DD-r²SCAN run on wurtzite GaN (space group P63mc), In on Ga's site next to interstitial Ga, in its lowest form at each charge (remark: not checked against measurements) finished: relaxation volume in charge state +3 with the Fermi level at the valence band maximum = 21.5 Å^3, V_rel (q = +3, EF = CBM) = 39.6 Å^3, gradient of formation energy against tensile biaxial strain, (001) plane, charge +3, p-type limit (EF at VBM) = -533 meV/%, rate of change of the formation energy with uniaxial-stress tensile strain along [100], q = +3, Fermi energy at the valence band edge, lowest value over orientations = -194 meV/%, max. dE_f/dε over orientations (uniaxial stress ∥ [100], tensile ε > 0, q = +3, EF = E_VBM) = -172 meV/%
HSE06 hybrid DFT run on monoclinic hafnia, Ta_Hf-Y_Hf pair, energetically preferred configuration in each charge state (remark: not checked against measurements) finished: relaxation volume in charge state +1 with the Fermi level at the valence band maximum = 3.5 Å^3, V_rel (q = +1, EF = CBM) = 3.5 Å^3
HSE06 hybrid DFT run on HfZrO4 (HZO) (space group Pc), Sr_Hf-Ta_Hf pair, alloy with ordered site occupancies, energetically preferred defect structure taken separately for each charge (remark: not checked against measurements) finished: relaxation volume in charge state -2 with the Fermi level at the valence band maximum = 13.3 Å^3, V_rel (q = -2, EF = CBM) = 9.8 Å^3
HSE06 hybrid DFT run on c-silicon, Te_Si-Zn_Si pair, energetically preferred configuration in each charge state finished: relaxation volume in charge state +1 with the Fermi level at the valence band maximum = 15.3 Å^3, V_rel (q = +1, EF = CBM) = 12.4 Å^3, lowest (most negative or least positive) strain derivative of the formation energy among defect orientations, (001) biaxial tension, charge state +1, Fermi level at the valence band maximum = -144 meV/%, biaxial strain coefficient of the defect formation energy ((001) plane, tensile positive), highest value over all orientations, charge state +1, Fermi energy at the valence-band edge = -104 meV/%, rate of change of the formation energy with uniaxial-stress tensile strain along [110], q = +1, Fermi energy at the valence band edge, lowest value over orientations = -90 meV/%, max. dE_f/dε over orientations (uniaxial stress ∥ [110], tensile ε > 0, q = +1, EF = E_VBM) = -28 meV/%
HSE06 hybrid DFT run on alpha-quartz SiO2 (space group P3221), C on O's site next to interstitial Cu, in its lowest form at each charge (remark: the spin is unsure; not checked against measurements) finished: relaxation volume in charge state +1 with the Fermi level at the valence band maximum = 18.8 Å^3, V_rel (q = +1, EF = CBM) = 35.6 Å^3
HSE06 hybrid DFT run on wurtzite aluminum nitride (space group P63mc), Zn_Al-Zr_Al pair, energetically preferred configuration in each charge state (remark: not checked against measurements) finished: relaxation volume in charge state +1 with the Fermi level at the valence band maximum = 12.3 Å^3, V_rel (q = +1, EF = CBM) = 19.3 Å^3, gradient of formation energy against tensile biaxial strain, (001) plane, charge +1, p-type limit (EF at VBM) = -249 meV/%, rate of change of the formation energy with uniaxial-stress tensile strain along [100], q = +1, Fermi energy at the valence band edge, lowest value over orientations = -89 meV/%, max. dE_f/dε over orientations (uniaxial stress ∥ [100], tensile ε > 0, q = +1, EF = E_VBM) = -88 meV/%
DD-r²SCAN run on 4H-silicon carbide, B_C-Ge_Si pair, energetically preferred configuration in each charge state (remark: not checked against measurements) finished: relaxation volume in charge state -1 with the Fermi level at the valence band maximum = 8.1 Å^3, V_rel (q = -1, EF = CBM) = 7.6 Å^3, gradient of formation energy against tensile biaxial strain, (001) plane, charge -1, p-type limit (EF at VBM) = -180 meV/%, rate of change of the formation energy with uniaxial-stress tensile strain along [100], q = -1, Fermi energy at the valence band edge, lowest value over orientations = -75 meV/%, max. dE_f/dε over orientations (uniaxial stress ∥ [100], tensile ε > 0, q = -1, EF = E_VBM) = -70 meV/%
DD-r²SCAN run on zinc blende gallium phosphide (space group F-43m), Ag_Ga defect, energetically preferred configuration in each charge state (remark: not checked against measurements) finished: relaxation volume in charge state -1 with the Fermi level at the valence band maximum = 4.4 Å^3, V_rel (q = -1, EF = CBM) = 7.2 Å^3, gradient of formation energy against tensile biaxial strain, (001) plane, charge -1, p-type limit (EF at VBM) = -28 meV/%, rate of change of the formation energy with uniaxial-stress tensile strain along [110], q = -1, Fermi energy at the valence band edge, lowest value over orientations = -39 meV/%, max. dE_f/dε over orientations (uniaxial stress ∥ [110], tensile ε > 0, q = -1, EF = E_VBM) = 11 meV/%